First-principles data

According to r²SCAN+U, Ba2 Co1 O6 Te1 (space group Fm-3m) has a hydrostatic pressure coefficient of the energy gap of 21.7 meV/GPa, a computed change in band gap per unit volumetric strain of -2.87 eV, a computed direct-gap volume deformation potential a_V of -3.00 eV, a logarithmic volume derivative of the magnetic moment of 0.04 and a bulk modulus −V(∂P/∂V) of 132 GPa.

At the DFT (r2SCAN) level, In1 O8 Se2 V1 (space group Pm) shows a hydrostatic pressure coefficient of the energy gap of 1.1 meV/GPa, a computed change in band gap per unit volumetric strain of -0.04 eV, a computed direct-gap volume deformation potential a_V of -0.09 eV and a bulk modulus −V(∂P/∂V) of 37.2 GPa.

At the r²SCAN+U level, La2 Mo1 O6 Zn1 (space group P-1) shows a hydrostatic pressure coefficient of the energy gap of -1.7 meV/GPa, a computed change in band gap per unit volumetric strain of 0.25 eV, a computed direct-gap volume deformation potential a_V of 0.81 eV, a logarithmic volume derivative of the magnetic moment of 0.19 and a bulk modulus −V(∂P/∂V) of 150 GPa.

At the r²SCAN+U level, Ag1 Fe1 O7 P2 (space group P21/c) shows a hydrostatic pressure coefficient of the energy gap of -10.7 meV/GPa, a computed change in band gap per unit volumetric strain of 0.95 eV, a computed direct-gap volume deformation potential a_V of 0.97 eV, a logarithmic volume derivative of the magnetic moment of 0.02 and a bulk modulus −V(∂P/∂V) of 89.3 GPa.

At the DFT (r2SCAN) level, Br1 Cs1 F2 (space group R-3m) shows a hydrostatic pressure coefficient of the energy gap of 103 meV/GPa, a computed change in band gap per unit volumetric strain of -1.19 eV, a computed direct-gap volume deformation potential a_V of -1.61 eV and a bulk modulus −V(∂P/∂V) of 11.5 GPa.

According to DFT (r2SCAN), Ag2Sc2HfS6 (space group P-31m) has a hydrostatic pressure coefficient of the energy gap of -60.9 meV/GPa, a computed change in band gap per unit volumetric strain of 3.96 eV, a computed direct-gap volume deformation potential a_V of 3.25 eV and a bulk modulus −V(∂P/∂V) of 65.1 GPa.

At the DFT (r2SCAN) level, Pr1 S3 Tm1 (space group P21/m) (remark: 4f levels left out) shows a hydrostatic pressure coefficient of the energy gap of -36.6 meV/GPa, a computed change in band gap per unit volumetric strain of 3.02 eV, a computed direct-gap volume deformation potential a_V of 3.02 eV and a bulk modulus −V(∂P/∂V) of 82.4 GPa.

At the r²SCAN+U level, CaV3O5 (space group P21/m) shows a hydrostatic pressure coefficient of the energy gap of -15.2 meV/GPa, a computed change in band gap per unit volumetric strain of 2.62 eV, a computed direct-gap volume deformation potential a_V of 2.62 eV, a logarithmic volume derivative of the magnetic moment of 0.24 and a bulk modulus −V(∂P/∂V) of 172 GPa.

According to r²SCAN+rVV10, CaAg2F12 (space group P-4m2) has a hydrostatic pressure coefficient of the energy gap of -73.2 meV/GPa, a computed change in band gap per unit volumetric strain of 1.47 eV, a computed direct-gap volume deformation potential a_V of 1.47 eV and a bulk modulus −V(∂P/∂V) of 20.0 GPa.

At the r²SCAN+rVV10 level, C16H18Cu3N2O18P4 (space group P-1) shows a hydrostatic pressure coefficient of the energy gap of 44.5 meV/GPa, a computed change in band gap per unit volumetric strain of -0.98 eV, a computed direct-gap volume deformation potential a_V of -0.98 eV, a logarithmic volume derivative of the magnetic moment of -0.02 and a bulk modulus −V(∂P/∂V) of 22.1 GPa.

At the r²SCAN+rVV10 level, CsK4AuBi2 (space group P63/mmc) shows a hydrostatic pressure coefficient of the energy gap of 141 meV/GPa, a computed change in band gap per unit volumetric strain of -2.10 eV, a computed direct-gap volume deformation potential a_V of -2.26 eV and a bulk modulus −V(∂P/∂V) of 14.9 GPa.

According to DFT (r2SCAN), Bi1 F1 O4 Te1 (space group C2/m) has a hydrostatic pressure coefficient of the energy gap of -37.7 meV/GPa, a computed change in band gap per unit volumetric strain of 1.75 eV, a computed direct-gap volume deformation potential a_V of 1.66 eV and a bulk modulus −V(∂P/∂V) of 46.3 GPa.

According to r²SCAN+rVV10, C10H7FN2O2 (space group P21) has a hydrostatic pressure coefficient of the energy gap of -71.5 meV/GPa, a computed change in band gap per unit volumetric strain of 1.03 eV, a computed direct-gap volume deformation potential a_V of 0.88 eV and a bulk modulus −V(∂P/∂V) of 14.5 GPa.

According to r²SCAN+U, Ca2 Fe1 Ga1 O5 (space group Pnma) has a hydrostatic pressure coefficient of the energy gap of -6.7 meV/GPa, a computed change in band gap per unit volumetric strain of 0.94 eV, a computed direct-gap volume deformation potential a_V of 0.98 eV, a logarithmic volume derivative of the magnetic moment of 0.08 and a bulk modulus −V(∂P/∂V) of 140 GPa.

At the r²SCAN+rVV10 level, Bi1 I1 Mn1 Se2 (space group C2/m) shows a hydrostatic pressure coefficient of the energy gap of 6.2 meV/GPa, a computed change in band gap per unit volumetric strain of -0.24 eV, a computed direct-gap volume deformation potential a_V of -1.03 eV, a logarithmic volume derivative of the magnetic moment of 0.13 and a bulk modulus −V(∂P/∂V) of 38.2 GPa.

At the r²SCAN+U level, Co2 Cr1 O5 (space group C2/c) shows a hydrostatic pressure coefficient of the energy gap of -1.3 meV/GPa, a computed change in band gap per unit volumetric strain of 0.28 eV, a computed direct-gap volume deformation potential a_V of 0.28 eV, a logarithmic volume derivative of the magnetic moment of 3.20 and a bulk modulus −V(∂P/∂V) of 211 GPa.

At the r²SCAN+rVV10 level, C9H7N5 (space group P-1) shows a hydrostatic pressure coefficient of the energy gap of -117 meV/GPa, a computed change in band gap per unit volumetric strain of 1.48 eV, a computed direct-gap volume deformation potential a_V of 1.73 eV and a bulk modulus −V(∂P/∂V) of 12.6 GPa.

According to DFT (r2SCAN), Nb1 O5 Te1 (space group P1) has a hydrostatic pressure coefficient of the energy gap of -7.4 meV/GPa, a computed change in band gap per unit volumetric strain of 0.74 eV and a bulk modulus −V(∂P/∂V) of 100 GPa.

According to DFT (r2SCAN), La2 O5 Sn1 (space group Pbam) has a hydrostatic pressure coefficient of the energy gap of 20.5 meV/GPa, a computed change in band gap per unit volumetric strain of -3.21 eV, a computed direct-gap volume deformation potential a_V of -3.35 eV and a bulk modulus −V(∂P/∂V) of 156 GPa.

According to r²SCAN+U, Bi6CoO8(SO4)2 (space group C2) has a hydrostatic pressure coefficient of the energy gap of -33.5 meV/GPa, a computed change in band gap per unit volumetric strain of 1.69 eV, a computed direct-gap volume deformation potential a_V of 2.11 eV, a logarithmic volume derivative of the magnetic moment of -0.01 and a bulk modulus −V(∂P/∂V) of 50.3 GPa.

At the DFT (r2SCAN) level, Au1 Cr4 Ga1 S8 (space group F-43m) shows a hydrostatic pressure coefficient of the energy gap of -12.4 meV/GPa, a computed change in band gap per unit volumetric strain of 1.19 eV, a logarithmic volume derivative of the magnetic moment of 0.43 and a bulk modulus −V(∂P/∂V) of 96.0 GPa.

According to DFT (r2SCAN), F2 I1 K1 O2 (space group Pca21) has a hydrostatic pressure coefficient of the energy gap of -114 meV/GPa, a computed change in band gap per unit volumetric strain of 2.58 eV, a computed direct-gap volume deformation potential a_V of 2.61 eV and a bulk modulus −V(∂P/∂V) of 22.6 GPa.

According to r²SCAN+U, Ca2CoAlO5 (space group P1) has a hydrostatic pressure coefficient of the energy gap of 21.9 meV/GPa, a computed change in band gap per unit volumetric strain of -3.04 eV, a computed direct-gap volume deformation potential a_V of -2.44 eV, a logarithmic volume derivative of the magnetic moment of 0.09 and a bulk modulus −V(∂P/∂V) of 139 GPa.

According to r²SCAN+rVV10, Ba1 Ge1 S2 (space group Pmc21) has a hydrostatic pressure coefficient of the energy gap of -1.0 meV/GPa, a computed change in band gap per unit volumetric strain of 0.05 eV, a computed direct-gap volume deformation potential a_V of 1.03 eV and a bulk modulus −V(∂P/∂V) of 44.6 GPa.